First-principles data

Compound, Space group, Method, Density [g/cm³], Energy above competing phases [meV/atom], Cohesive energy [eV/atom]
FeZnBi2Te5, P-1, r²SCAN+rVV10, 6.87, 32, 2.95